{"formula": "rock-salt CsF (110) surface", "sg": "Fm-3m", "case": "8.4 Å film", "xc": "HSE06@PBE", "calculated band gap [eV]": 6.19, "experiment": "bulk CsF (rocksalt, Fm-3m): band gap 9.9 eV"}
{"formula": "WSnSi₂O₈", "sg": "I-4m2", "xc": "PBE", "volume [Å³ per atom]": 11.0}
{"formula": "VAl", "sg": "P4/mmm", "case": "(110) surface, 11.3 Å film", "xc": "PBEsol", "density of states within about 0.2 eV of the Fermi level [states/eV per atom]": 0.721}
{"formula": "Hf₃S₄Se₂", "sg": "Cm", "xc": "PBE+D3(BJ)", "energy of formation [eV per atom]": -1.58}
{"formula": "C49 TiSi2", "sg": "Cmcm", "case": "(100) surface, 3.5 Å film", "xc": "PBEsol", "density of states within about 0.2 eV of the Fermi level [states/eV per atom]": 1.228}
{"formula": "Ga4YInAl4N10", "sg": "Pm", "xc": "r²SCAN", "remark": "doubtful", "hole mass (harmonic mean over directions) [m_e]": 0.824}
{"formula": "SnPb₃SSe₂Te", "sg": "Pmmm", "case": "Te_S×, 32-atom cell, from the pure elements", "xc": "PBE", "defect formation energy [eV]": 0.58}
{"formula": "zinc-blende TaC (110) surface", "case": "10.1 Å film", "xc": "LDA", "mean distance to the nearest neighbour [Å]": 2.028, "distance between the film's outermost nuclei [Å]": 8.534, "shortest distance between two atoms [Å]": 1.997}